Calculated properties

W(110) (clean surface), reaction [C2H3O2]* + HfCp2Cl2 → Cl* + [C2H3O2]Hf(C5H5)2Cl* (HfCp2Cl2 = dichlorobis(cyclopentadienyl)hafnium) at a full inhibitor layer of acetic acid (bound by AcOH → C2H3O2* + ½ H2; 7.4 per nm²), less one molecule per cell,, slab cell with a surface area of 1.48 nm² / optB88-vdW//r2SCAN+rVV10 (remark: not checked against measurements; a structure isn't fully relaxed; from a constrained structure, not a true saddle; the true top may be higher) / saddle-point energy relative to the isolated reactants 1.51 eV / activation energy from the adsorbed state 2.07 eV